## CaPd3Au2 in R-3m, No. 166
DFT (PBEsol) results
density of electronic states g(E) within roughly 0.4 eV on either side of the Fermi level: 0.564 states/eV per atom
isotropic shear modulus μ (Hill approximation): 35.18 GPa
E_Hill: 96.98 GPa
elastic stiffness coefficient c11: 175.3 GPa
elastic stiffness coefficient c12: 116.8 GPa
elastic stiffness coefficient c13: 100.3 GPa

## BaScAuS3 in P2_1/m, No. 11
r2SCAN meta-GGA results
volume: 23.2 Å^3/atom

## (110)-oriented Ta2SnO6 surface in C2/m, No. 12, t_film = 14.1 Å
r2SCAN+rVV10 results
ionisation energy: 5.72 eV

## Mn2Rh3Ge in P-3m1, No. 164, neutral Mn-on-Rh antisite defect (next to 2 Ge and 6 Mn), supercell size: 36 atoms, reference: pure elements
AM05 results
remark: doubtful: it includes the strain energy of another functional's geometry
ΔEf: 0.93 eV

## In6WO12 in R-3, N substituting for O (4-fold site), 8.33% N
AM05 results
total spin magnetic moment of the cell: 1 Bohr magnetons
maximum local spin moment: 0.611 Bohr magnetons

## AgCu9 in P4/mmm, No. 123
HSE06 hybrid DFT results
computed Eg: 0.00 eV

## Tl2Se5 in C2/m, No. 12
PET-OMat-S (machine-learned potential) results
volume: 29.5 Å^3/atom

## CdGeN2, (010) slab, thickness: approx. 14 Å, indexing: ordered cell, substitution: Mg for outermost Cd
r2SCAN meta-GGA results
electron affinity: 4.23 eV

## In5Al2As7 in I-4m2, Pb substituting for In (site 1 of 3), 1 in 10
r2SCAN meta-GGA results
a-axis length: 4.248 Å
lattice parameter c: 42.21 Å
avg. dopant–NN distance (4 neighbors): 2.771 Å
per-atom volume change ΔV/V0: 1.756 %

## WRh3 in P6_3/mmc, No. 194, Ni replacing Rh, substituted fraction x = 1/18
r2SCAN meta-GGA results
density of electronic states g(E) within roughly 0.4 eV on either side of the Fermi level: 0.681 states/eV per atom

## InGa4AlN6 in P3, No. 143
r2SCAN meta-GGA results
hole conductivity effective mass (directional harmonic mean): 0.464 m₀

## Rb2NbBr2I4 in C2/m, No. 12
r2SCAN meta-GGA results
a-axis length: 10.42 Å
cell parameter along the b axis: 11.78 Å
lattice parameter c: 7.768 Å

## Hf2ZrIrAu2Al3 in Amm2, Na substituting for Zr, 1 in 4
HSE06 hybrid DFT results
ΔE_sub: 2.55 eV

## Ba3SrSe3Te in Immm
HSE06 hybrid DFT results
computed Eg: 2.70 eV

## Hf3Ge in P1, No. 1, neutral Ge monovacancy, cell size N_atoms = 32
r2SCAN meta-GGA results
average outward displacement of the defect's nearest neighbors: -0.016 Å
maximum displacement of a host atom from its unrelaxed position: 0.122 Å

## MnRh2Al in Fm-3m, No. 225
DFT-LDA results
computed Eg: 0.00 eV

## BeCdHg6Se8 in P-42m, No. 111, neutral Hg interstitial, supercell size: 32 atoms, reference: pure elements
DFT (PBEsol) results
ΔEf: 1.51 eV

## HfVO4 in Pmc2_1, No. 26
r2SCAN meta-GGA results
remark: doubtful
enthalpy of formation: -3.13 eV atom⁻¹

## W2Ir3Co3 in Amm2, Ag substituting for Ir (site 1 of 2), 1 in 12
HISS results
density of electronic states g(E) within roughly 0.4 eV on either side of the Fermi level: 0.291 states/eV per atom
spin polarisation in the vicinity of the Fermi level: 23.97 %
total spin magnetic moment of the cell: 20.46 Bohr magnetons
maximum local spin moment: 2.182 Bohr magnetons

## ilmenite-type NiTiO3, P replacing O, substituted fraction x = 1/24
N12 results
remark: not the ground state; doubtful: it includes the strain energy of another functional's geometry
ΔE_sub: 5.28 eV

## InAl3P3Sb in R3m, No. 160, Si replacing Al (next to 4 P), substituted fraction x = 1/12
r2SCAN+D3(BJ)-ATM results
ΔE_sub: 2.12 eV

## LiO in Pnma
r2SCAN+rVV10 results
enthalpy of formation: -1.55 eV atom⁻¹
measured: Li2O2 (P63/mmc): formation enthalpy -151.2 kcal/mol (298 K)

## Mg2LaPt2 in I4/mmm
SevenNet-l3i5 (machine-learned potential) results
isotropic shear modulus μ (Hill approximation): 16.85 GPa
E_Hill: 47.30 GPa
elastic stiffness coefficient c11: 93.27 GPa
elastic stiffness coefficient c12: 75.14 GPa
elastic stiffness coefficient c13: 64.95 GPa
elastic stiffness coefficient c33: 148.7 GPa

## Ba2UCuO6 in I4/m, No. 87
DFT (PBEsol) results
maximum local spin moment: 0.555 Bohr magnetons

## Ba3SrO3 in R3m, No. 160
SCAN results
remark: doubtful: it includes the strain energy of another functional's geometry
alloy formation enthalpy from the P-43m parent compounds Ba4O3 and Sr4O3: 8.711 meV atom⁻¹

## (100)-oriented GaO surface in Immm, No. 71, t_film = 9.8 Å
r2SCAN+rVV10 results
ionisation energy: 4.93 eV

## La3IrPt2 in C2/m, No. 12
DFT (PBEsol) results
volume: 25.2 Å^3/atom

## Pb6S2Se3Te in Pm
M06-SX results
computed widest band gap in the vicinity of the Fermi level: 0.785 eV
computed occupied-unoccupied gap: 0.785 eV

## PdCu4In in F-43m, No. 216, Fe replacing Cu, substituted fraction x = 1/16
SevenNet-l3i5 (machine-learned potential) results
ΔE_sub: 0.79 eV

## Y2Rh3GaGe4 in P-4m2, neutral Ga-on-Rh antisite (5-fold site), 30-atom cell, from the pure elements
MACE-MPA-0 (machine-learned potential) results
ΔEf: 1.16 eV

## Tl2Te3 in C2/m, No. 12, Br replacing Te (4-fold site), substituted fraction x = 1/18
DFT (PBEsol) results
remark: doubtful
ΔE_sub: -0.63 eV

## (100)-oriented Na2CN2 surface in C2/m, No. 12, t_film = 7.1 Å
sX-LDA results
ionisation energy: 4.62 eV